| formula | symmetry | method | E$_{form}$ [eV per atom] |
|---|---|---|---|
| tetragonal YMn4Ag3 | P4/mmm, #123 | DFT-r2SCAN | -0.06 |
| Na2Cu2TeO6 | C2/m | DFT-PBE | -1.08 |